Calculated properties

rVV10 gives ordered SnTe0.5Se0.5 (space group No. 26) a ΔEf of -0.36 eV atom⁻¹.
GGA-PBEsol gives ordered Mn3Si0.5Sn0.5C (space group No. 123) (-1.2% (001) biaxial strain) (remark: doubtful) a strain-induced change in total energy of 5.642 meV atom⁻¹.
rigid-ion Morse (force field) predicts that Mg2ZnO3 (space group No. 164) (+0.75% (0001) biaxial strain) has a strain-induced change in total energy of 1.161 meV atom⁻¹ and an average in-plane stress (σxx + σyy)/2 (tensile > 0) of 2.617 GPa.
LDA gives TaW3S4Se4 (space group P3m1) (+3.6% shear strain between [1-100] and [11-20]) an electronic DOS in a window of about ±0.4 eV centered on the Fermi energy of 0.193 states/eV per atom.
GGA-PBEsol gives nickel monosilicide (NiSi) (space group No. 194) (starting from the wurtzite structure) a ΔEf of -0.04 eV atom⁻¹. Measurements on NiSi (Pnma) find a formation enthalpy of -20.6 kcal/mol (298 K).
HSEsol predicts that ordered In0.75Ga0.25N (space group No. 6) (uniaxial [010] strain of +3%) has a computed Eg of 0.96 eV.
PBE+D3(BJ) predicts that Janus SnSSe (space group P3m1) has a cell volume per atom of 23.9 A^3/atom.
GGA-PBEsol gives Sr2HfRuO6 (space group No. 87) an electronic DOS in a window of about ±0.2 eV centered on the Fermi energy of 0.281 states/eV per atom, a spin polarisation near the Fermi level of -95.23 % and a maximum site-projected spin moment of 1.384 μB.
GGA-PBEsol gives LiSbS2 (space group No. 15) (uniaxial [010] strain of +1.6%) a cell volume per atom of 20.0 A^3/atom.
GGA-PBE predicts that Y2In2AlN5 (space group No. 44) has a me* of 0.19 m0.
RPBE+D3 predicts that KSrCl3 (space group No. 127) (remark: doubtful) has a hole effective mass (harmonic mean over directions) of 2.116 m0.
PET-OMat-S (machine-learned potential) gives ZrNbTi2Ge2Si6 (space group C2) a ΔEf of -0.49 eV atom⁻¹.
RPBE predicts that a sheet of tungsten telluride (WTe2) (uniaxial strain εyy = +0.8%, y in-plane and ⊥ shortest lattice vector) has an ionization energy of 4.57 eV.
MACE-MPA-0 (machine-learned potential) predicts that Cd3PAs (space group No. 67) (remark: without LO-TO splitting) has a highest Γ-point phonon frequency of 244 1/cm.
rev-vdW-DF2 gives Zn6SnSe7 (space group No. 139) (remark: doubtful: it includes the strain energy of another functional's geometry) a ΔEf of -0.42 eV atom⁻¹.
GGA-PBE gives a sheet of germanium monoselenide (GeSe) (in-plane εxx = εyy = +1.5%) a computed Eg of 1.01 eV.